First-principles data

compound & system & functional & remark & minimum Ru–Ru bond length [angstrom] & maximum bond distance r$_{max}$(Ru–Ru) [angstrom] & d(Ru–Cl_ads) [angstrom] \\
\hline
Ru(0001), with a quarter layer of O in hcp hollows (2×2) & surface Ru atom (bonded to 9 Ru, and to Cl of the adsorbate; 1.2 Å below the adsorbate-free surface's top heavy atom) beside intact adsorbed GaCl3, coverage 0.99 per nm² & r2SCAN+rVV10 & at best metastable, as a reacted form is lower & 2.58 & 2.73 & 2.48 \\